First-principles data

DFT-r2SCAN predicts that MgCd$_2$Sc$_6$In$_3$ [C2/m] has a mean separation ⟨d⟩ between magnesium and its 12 closest neighbors of 3.213 Å and a mean separation ⟨d⟩ between cadmium and its 12 closest neighbors of 3.208 Å.